Computed values

a mean-field microkinetic model on r2SCAN+rVV10//rev-vdW-DF2 (worse than guessing on published processes) predicts that thermal ALD of copper on copper (111) from the amidinate precursor [Cu(iPr-amd)]2 with B2H6 as the second reactant (doses: 10 Pa for 2 s then 100 Pa for 10 s, with 5 s purges, iPr-amd: N,N'-diisopropylacetamidinate) (remark: this model missed its lab check; the precursor already loosens a ligand as it lands; the model has no sink for the precursor's carbon, so any that stays limits growth; no sign that the precursor is stable) has an upper temperature limit of the ALD window (scanned from 50 to 400 °C) of 50 °C.